DFT results

[r²SCAN] La₅Ga₄ (space group No. 12): energy width ΔE of the hyperbolic window = 0.00 eV, ⟨ε_2^inter⟩ (800–2500 nm) = 41
[HSE] NaBa₄Am₃O₁₂ (space group No. 229): computed energy band gap = 3.2 eV
[r²SCAN] KRaCuF6 (space group P312): computed min. direct gap = 2.32 eV, computed band gap in the presence of spin-orbit coupling = 2.23 eV
[r²SCAN+U] NaAlVCl6 (space group P-31c): average Bader volume per Na atom = 9.6 Å³, average Bader volume per Al atom = 4.2 Å³, average Bader volume per V atom = 11.4 Å³, average Bader volume per Cl atom = 29.9 Å³
[r²SCAN+U] FeScF₅ (space group No. 14): net spin moment = 0.0 μ_B/atom
[r²SCAN] CaCo₂Si₂ (space group No. 139) (remark: metallic, and in good metals electrons carry most of the heat): electronic thermal conductivity from the Wiedemann–Franz law at room temperature = 63 W m⁻¹ K⁻¹, B/G = 1.32, longitudinal acoustic velocity = 7.06 km/s, transverse sound velocity = 4.33 km/s, mean sound speed = 4.78 km/s, Debye characteristic temperature = 580 K, lower limit of lattice thermal conductivity = 1.5 W m⁻¹ K⁻¹
[r²SCAN] Nb4CoRu5 (space group C2/m): niobium 4d density of states at the Fermi energy per eV per niobium atom = 0.33, cobalt 3d density of states at the Fermi energy per eV per cobalt atom = 0.36, ruthenium 4d density of states at the Fermi energy per eV per ruthenium atom = 0.38
[r²SCAN+rVV10] GeSiAsP (space group No. 156): effective mass of conduction electrons within the a–b plane = 0.34 m₀, electron effective mass along the c axis = 0.40 m₀
[r²SCAN] Ti₃InGa₂ (space group No. 123): unscreened intraband plasma energy = 4.24 eV, minimum Drude plasma frequency over polarization directions = 2.41 eV, lowest plasmon excitation energy = 14.86 eV, fraction of incident sunlight absorbed by an opaque specimen = 47 %, luminous transmittance of a 10 nm thick film = 27 %, energy width ΔE of the hyperbolic window = 0.00 eV
[r²SCAN] AlVO4 (space group I-4): electric field gradient asymmetry η at the oxygen nucleus = 0.08, O NQCC (absolute value) = 2.61 MHz, highest O NQR frequency = 0.782 MHz
[r²SCAN+U] TlCoF₄ (space group No. 15): electron DOS effective mass = 30 m₀, N_C (300 K) = 4.1e+21 per cm³, separation between the lowest conduction band and the next one of the same spin = 0.00 eV, m_h* = 2.0 m₀, hole DOS effective mass = 2.3 m₀, VB effective density of states at room temperature = 8.5e+19 per cm³
[r²SCAN] HfFeIrAl (space group F-43m), 193Ir Mössbauer spectrum: Ir isomer shift relative to Ir metal = 0.84 mm/s, ΔE_Q(Ir) = 0.00 mm/s
[r²SCAN] Hf₂Fe₂Ir₂GaAl (space group No. 115), Mössbauer signal from 57Fe nuclei: δ_IS (Fe, rel. to α-Fe) = 0.39 mm/s, ΔE_Q(Fe) = 0.01 mm/s, electric field gradient V_zz at Fe = 0.074 ×10²¹ V/m², electric field gradient asymmetry η at the iron nucleus = 0.89
[r²SCAN] MoNi₄Ru (space group No. 12): net spin moment = 0.1 μ_B/atom
[r²SCAN] Sr₂Pt₃AuSn₄ (space group No. 115): DOS at the Fermi level = 0.40 per eV per atom
[r²SCAN+rVV10] C₈H₈N₂O₄S₂ (space group No. 2): average electron effective mass = 9.90 m₀